First-principles data

1. SrRuTeO6 (P312, no. 149), -2.4% uniaxial strain along [0001], other dimensions held: HSE06 mean distance to the nearest neighbour 1.998 Å, shortest distance from Ru to its first shell of neighbours 1.982 Å, longest distance from Ru to its first shell of neighbours 1.982 Å
2. InNbO4 (I41/a, no. 88), on the lattice of BiNbO4: r²SCAN mean distance to the nearest neighbour 1.973 Å, mean distance from the In site to its 8 nearest neighbours 2.424 Å
3. InAl4BP6 (P3m1, no. 156), on the lattice of InAl4BAs6: r²SCAN mean distance to the nearest neighbour 2.370 Å, mean distance from the P site to its first shell of neighbours 2.428 Å
4. double perovskite Sr2AlNbO6, +4.5% uniaxial strain along [111], other dimensions held: r²SCAN mean distance to the nearest neighbour 2.116 Å, shortest distance from Sr to its first shell of neighbours 2.753 Å, longest distance from Sr to its first shell of neighbours 2.859 Å
5. layered LiNbO2, +2% biaxial strain in the (10-10) plane, other dimensions held: r²SCAN mean distance to the nearest neighbour 2.131 Å, shortest distance from Li to its first shell of neighbours 2.129 Å, longest distance from Li to its first shell of neighbours 2.172 Å
6. CaSe2 (Cmcm, no. 63): r²SCAN (remark: doubtful: the k-mesh, or the interpolation on it, may be too coarse) mean distance to the nearest neighbour 2.670 Å, mean distance from the Se site to its first shell of neighbours 2.498 Å
7. tetragonal BaO2 (I4/mmm, no. 139), +2.4% shear strain between [001] and [110]: r²SCAN mean distance to the nearest neighbour 1.883 Å, shortest distance from O to its first shell of neighbours 1.480 Å, longest distance from O to its first shell of neighbours 1.480 Å
8. MgAs2 (I4122, no. 98), +5.4% shear strain between [110] and [001]: r²SCAN mean distance to the nearest neighbour 2.522 Å, shortest distance from Mg to its first shell of neighbours 2.634 Å, longest distance from Mg to its first shell of neighbours 2.704 Å
9. PbCd3S2Te2 (P3m1), on the lattice of HgCd3S2Te2: r²SCAN mean distance to the nearest neighbour 2.651 Å, mean distance from the Pb site to its 4 nearest neighbours 2.983 Å
10. Cs2H2FBr3 (Fmm2, no. 42), on the lattice of Cs2H2FCl3: HSE06 mean distance to the nearest neighbour 2.001 Å, mean distance from the Br site to its first shell of neighbours 1.799 Å
11. TaMo2N3 (Amm2), on the lattice of TaNb2N3: PBEsol mean distance to the nearest neighbour 2.205 Å, mean distance from the Mo site to its 6 nearest neighbours 2.220 Å
12. MgHfO3 (R-3, no. 148), on the lattice of CdHfO3: r²SCAN mean distance to the nearest neighbour 2.106 Å, mean distance from the Mg site to its 6 nearest neighbours 2.283 Å
13. BaCF (C2/m), +2.4% biaxial strain in the (001) plane, other dimensions held: r²SCAN mean distance to the nearest neighbour 2.185 Å, shortest distance from Ba to its first shell of neighbours 2.650 Å, longest distance from Ba to its first shell of neighbours 3.030 Å
14. YSc2Ga3N6 (P-3m1), on the lattice of YSc2Al3N6: r²SCAN mean distance to the nearest neighbour 2.162 Å, mean distance from the Ga site to its 6 nearest neighbours 2.130 Å
15. Na3AsSe4 (I-43m), on the lattice of Na3PSe4: HSE06 mean distance to the nearest neighbour 2.575 Å, mean distance from the As site to its 4 nearest neighbours 2.322 Å
16. IrRhZnSn (F-43m, no. 216), on the lattice of IrRhZnGa: r²SCAN mean distance to the nearest neighbour 2.597 Å, mean distance from the Sn site to its 8 nearest neighbours 2.597 Å
17. TaAgGa (P4/nmm, no. 129), on the lattice of VAgGa: r²SCAN mean distance to the nearest neighbour 2.673 Å, mean distance from the Ta site to its 9 nearest neighbours 2.726 Å
18. TaTiZn4 (Pmmm, no. 47), on the lattice of ZrTiZn4: r²SCAN mean distance to the nearest neighbour 2.607 Å, mean distance from the Ta site to its 14 nearest neighbours 2.916 Å
19. CsPbCO3F (P-6m2, no. 187), +1.5% biaxial strain in the (0001) plane, other dimensions held: HSE06 mean distance to the nearest neighbour 1.898 Å, shortest distance from C to its first shell of neighbours 1.284 Å, longest distance from C to its first shell of neighbours 1.284 Å
20. ordered Sc0.25Ga0.25Al0.5N (Cmmm, no. 65), +2% biaxial strain in the (100) plane, other dimensions held: r²SCAN mean distance to the nearest neighbour 2.120 Å, shortest distance from Al to its first shell of neighbours 2.136 Å, longest distance from Al to its first shell of neighbours 2.149 Å
21. ordered Ba0.5Sr0.5AgP (P-3m1, no. 164), -3.6% biaxial strain in the (0001) plane, other dimensions held: r²SCAN mean distance to the nearest neighbour 2.746 Å, shortest distance from Ba to its first shell of neighbours 3.350 Å, longest distance from Ba to its first shell of neighbours 3.367 Å
22. VMnGa (I4mm, no. 107), on the lattice of VMnAl: r²SCAN mean distance to the nearest neighbour 2.456 Å, mean distance from the Ga site to its 14 nearest neighbours 2.736 Å
23. Fr2NbSeI5 (I4mm), on the lattice of Fr2NbSeBr5: HSE06 mean distance to the nearest neighbour 2.951 Å, mean distance from the I site to its first shell of neighbours 2.825 Å
24. InAl7N5AsP2 (Pm, no. 6), +2% uniaxial strain along [010], other dimensions held: r²SCAN mean distance to the nearest neighbour 2.028 Å, shortest distance from P to its first shell of neighbours 2.244 Å, longest distance from P to its first shell of neighbours 2.416 Å